DFT results

| compound | space group | method | result |
|---|---|---|---|
| Ge1 Nd1 Pd2 | Pnma, orthorhombic | r²SCAN | absorption cross section per particle volume (C_abs/V) for a small sphere immersed in water, 400 to 700 nm 16 μm²/μm³; absorption cross section per particle volume (C_abs/V) for a small sphere immersed in water, 700 to 1350 nm 4.5 μm²/μm³ |
| Cs2 F12 Sc1 V3 | R-3m, rhombohedral | r2SCAN+U | g(EF) 0.11 per eV per atom |